DFT results

Task: estimate the PBEsol, Reuss's bound at 300 K result for Ca4 P6 Rh6 Tl1 (Im-3m, No. 229).
Answer: Reuss bulk modulus at 300 K by PBEsol 96.5 GPa

Q: What does PBEsol, Reuss's bound at 300 K give for Au1 Sc1 Y1 (Pnma, No. 62)?
A: The Reuss bulk modulus at 300 K by PBEsol is 78.7 GPa.

Q: What does PBEsol, Reuss's bound at 300 K give for Cu1 P2 Si1 (I-42d, No. 122)?
A: The Reuss bulk modulus at 300 K by PBEsol is 101.1 GPa.

Task: estimate the PBEsol, Reuss's bound at 300 K result for Ca1 N2 Ta1 (R-3m, No. 166).
Answer: Reuss bulk modulus at 300 K by PBEsol 204 GPa

Task: estimate the PBEsol, Reuss's bound at 300 K result for Al9 Si1 (P4/m, No. 83).
Answer: Reuss bulk modulus at 300 K by PBEsol 75.4 GPa

Q: What does PBEsol, Reuss's bound at 300 K give for Pa1 Pt1 Sn1 (F-43m, No. 216)?
A: The Reuss bulk modulus at 300 K by PBEsol is 129.1 GPa.

Task: estimate the PBEsol, Reuss's bound at 300 K result for titanium diphosphide (P4/nmm, No. 129).
Answer: Reuss bulk modulus at 300 K by PBEsol 138 GPa

Q: What does PBEsol, Reuss's bound at 300 K give for C1 Ge3 Hf3 Nb2 (P63/mcm, No. 193)?
A: The Reuss bulk modulus at 300 K by PBEsol is 173.5 GPa.

Q: What does PBEsol, Reuss's bound at 300 K give for Ag6 Cd1 Zn1 (Fm-3m, No. 225)?
A: The Reuss bulk modulus at 300 K by PBEsol is 102 GPa.

Task: estimate the PBEsol, Reuss's bound at 300 K result for LiMoZn6 (Fm-3m).
Answer: Reuss bulk modulus at 300 K by PBEsol 108.1 GPa

Q: What does PBEsol, Reuss's bound at 300 K give for YRu2B2 (I4/mmm)?
A: The Reuss bulk modulus at 300 K by PBEsol is 95.1 GPa.

Task: estimate the PBEsol, Reuss's bound at 300 K result for Mo1 P1 V2 (P42/mmc, No. 131).
Answer: Reuss bulk modulus at 300 K by PBEsol 239.1 GPa

Task: estimate the PBEsol, Reuss's bound at 300 K result for ErMg3 (Fm-3m).
Answer: Reuss bulk modulus at 300 K by PBEsol 40.2 GPa

Task: estimate the PBEsol, Reuss's bound at 300 K result for Al2 P3 Si5 (I-4m2, No. 119).
Answer: Reuss bulk modulus at 300 K by PBEsol 86.4 GPa

Q: What does PBEsol, Reuss's bound at 300 K give for P3 Pd2 Pt2 Sr2 (I-4m2, No. 119)?
A: The Reuss bulk modulus at 300 K by PBEsol is 118 GPa.

Task: estimate the PBEsol, Reuss's bound at 300 K result for Ga5 Nb2 Ni7 (P-3m1, No. 164).
Answer: Reuss bulk modulus at 300 K by PBEsol 178.8 GPa

Task: estimate the PBEsol, Reuss's bound at 300 K result for C4 Nb4 Sn1 W1 (P-6m2, No. 187).
Answer: Reuss bulk modulus at 300 K by PBEsol 241 GPa

Q: What does PBEsol, Reuss's bound at 300 K give for Al2 La5 Ru3 (I213, No. 199)?
A: The Reuss bulk modulus at 300 K by PBEsol is 74 GPa.

Q: What does PBEsol, Reuss's bound at 300 K give for C1 Sb1 Sc2 (P63/mmc, No. 194)?
A: The Reuss bulk modulus at 300 K by PBEsol is 100.2 GPa.